Computed values

Q: What does r²SCAN give for Fe2Ir [C2/m]?
A: The shortest distance between two atoms is 2.500 Å.

Task: estimate the r²SCAN result for monoclinic disilicon carbide [P2/m].
Answer: shortest distance between two atoms 1.645 Å

Q: What does PBEsol give for monoclinic PtSeTe [P2$_1$/m]?
A: The shortest distance between two atoms is 2.542 Å.

Task: estimate the PBEsol result for baddeleyite-type TiO2 [P21/c].
Answer: shortest distance between two atoms 1.874 Å

Task: estimate the r²SCAN result for monoclinic Hf$_3$AuGa$_3$ [C2/m].
Answer: shortest distance between two atoms 2.423 Å

Task: estimate the HSE06 result for monoclinic InGa$_2$Al$_2$Sb$_5$ [Cm].
Answer: shortest distance between two atoms 2.657 Å

Q: What does HSE06 give for monoclinic BaSn$_2$Te$_3$ [C2/c]?
A: The shortest distance between two atoms is 2.992 Å.

Q: What does HSE06 give for Ba4Bi2S [C2/m]?
A: The shortest distance between two atoms is 3.194 Å.

Task: estimate the r²SCAN result for monoclinic RhCo$_4$Pt$_3$ [C2/m].
Answer: shortest distance between two atoms 2.401 Å

Q: What does r²SCAN give for monoclinic Ag$_2$Cu$_7$ [C2/m]?
A: The shortest distance between two atoms is 2.470 Å.

Q: What does r²SCAN give for monoclinic Sr$_4$Cu$_2$Al$_3$ [C2/m]?
A: The shortest distance between two atoms is 2.513 Å.

Q: What does PBEsol give for ULi₂Br₆ [#12]?
A: The shortest distance between two atoms is 2.671 Å.

Q: What does PBEsol give for Ba8ZnGa2 [C2/m]?
A: The shortest distance between two atoms is 3.287 Å.

Task: estimate the r²SCAN result for a (10$\bar{1}$1)-oriented hexagonal Ti$_2$Ta surface [P6/mmm] (11.3 Å thick) (remark: doubtful: the cells may differ in a second way, such as a distortion that only some of them made, so their differences needn't come from the stated change).
Answer: shortest distance between two atoms 2.661 Å

Q: What does r²SCAN give for monoclinic La$_3$Ni$_7$Cu$_2$ [C2/m]?
A: The shortest distance between two atoms is 2.480 Å.

Q: What does r²SCAN give for Hf2CoSi2 [C2/m]?
A: The shortest distance between two atoms is 2.239 Å.

Q: What does HSE06 give for monoclinic PbCd$_2$ZnSe$_4$ [Cm]?
A: The shortest distance between two atoms is 2.455 Å.

Q: What does HSE06 give for monoclinic ScInCrF$_6$ [C2]?
A: The shortest distance between two atoms is 1.977 Å.

Task: estimate the HSE06 result for monoclinic Mg$_2$Nb$_2$O$_7$ [C2/m].
Answer: shortest distance between two atoms 1.813 Å

Task: estimate the r²SCAN result for monoclinic BaSrRhO$_3$ [C2/m].
Answer: shortest distance between two atoms 1.931 Å

Task: estimate the HSE06 result for monoclinic ordered AlP$_{0.8}$As$_{0.2}$ [Cm].
Answer: shortest distance between two atoms 2.368 Å

Task: estimate the r²SCAN result for monoclinic Ba$_3$IrO$_6$ [C2/m] (remark: not the ground state).
Answer: shortest distance between two atoms 1.936 Å

Q: What does r²SCAN give for monoclinic TiMo$_3$ [P2$_1$/m]?
A: The shortest distance between two atoms is 2.670 Å.

Task: estimate the HSE06 result for monoclinic Ba$_2$OHI [C2/m].
Answer: shortest distance between two atoms 2.530 Å